Computed values

Compound, Symmetry, Case, Functional, Result
GaAlAsSb, Pmm2, "(001) biaxial strain, ε = -0.5%", DFT-r2SCAN, lowest ω_opt(Γ) (< 0 if imaginary) 70.17 cm^-1; average lattice thermal conductivity at 300 K 38.55 W m⁻¹ K⁻¹; average κL at 300 K (isotopically pure) 39.26 W m⁻¹ K⁻¹
ZrAl2, P6/mmm, -1.5% axial strain in the [1-100] direction, DFT-r2SCAN, lowest ω_opt(Γ) (< 0 if imaginary) 152.2 cm^-1